CoMo2Nb2Ti in I4/mmm by HSE -> formation energy per atom -0.04 eV per atom
NaRb2As in P6_3/mmc, Sn_As defect, 1 in every 8 substituted by HSE (remark: doubtful: the run may have ended in a false, metastable or unconverged electronic or spin state) -> computed occupied-unoccupied gap 0.000 eV, largest atomic spin magnetic moment 0.463 μB
HfTeH2 in R3m, neutral H vacancy (site 1 of 2), 64-atom cell by HSE -> computed largest gap near E_F 0.992 eV, computed occupied-unoccupied gap 0.000 eV
Cs2PdS2 in Immm, (010) surface, 14.7 Å film by HSE12s -> electron affinity 2.49 eV
Al2In8AsPSb8 in C222 by MS-B86bl -> In4AlPSb4–In4AlAsSb4 mixing energy (I-4m2 endmembers as reference) -0.440 meV/atom
Al7Mg2Ba3 in R-3m, Si_Al defect (6-fold site), 1 in every 28 substituted by HSE -> average DOS within approximately ±0.4 eV of the Fermi level 0.384 states/eV per atom
CoMoVTi in P4mm, Al_Co defect, 1 in every 8 substituted by GGA-PBEsol -> substitution energy E_sub -0.07 eV
Pd4Ba8Te3S in C2/m by r²SCAN -> m_e* 0.61 m0
Ba3SiS3O2 in Cmm2 by GGA-PBEsol -> photon energy at which the absorption coefficient reaches 10 μm⁻¹ 3.253 eV, optical reflectance for 589 nm light 16.60 %, RI at 589 nm 2.375, optical constant k at λ = 589 nm 0.000, RI at 193 nm 2.159, optical constant k at λ = 193 nm 1.872
In2AuNi(11-20) slab in P-3m1, slab thickness = 8.3 Å by MS0 (remark: doubtful: it includes the strain energy of another functional's geometry) -> surface energy 0.96 J m-2
InFe2Ba3O9 in P-3m1, Va_Fe^{×} defect, 30-site supercell by HSE (remark: doubtful) -> net spin magnetisation per cell 8.286 μB
Ga2ScYN4 in P2/m, Va_N^{×} defect (next to 3 Ga, 1 Sc and 2 Y), 32-site supercell by r²SCAN -> mean outward NN displacement Δr around the defect 0.009 Å, maximum host-atom displacement Δr_max 0.474 Å
tetragonal AlPt3 in P4/mbm, Ru_Pt defect (site 1 of 3), 1 in every 24 substituted by GGA-PBEsol -> substitution energy E_sub 1.25 eV
Zn4Sr2Ba(100) slab in Immm, slab thickness = 11.0 Å by HSE -> work function Φ 2.86 eV
CuAu3Ag2Zn8 in Pm by GGA-PBEsol -> volume per atom 15.7 Å³ per atom
Al3In2PdY3(10-10) slab in P-62m, slab thickness = 6.2 Å by vdW-DF3-opt2 -> average DOS within approximately ±0.2 eV of the Fermi level 0.994 states/eV per atom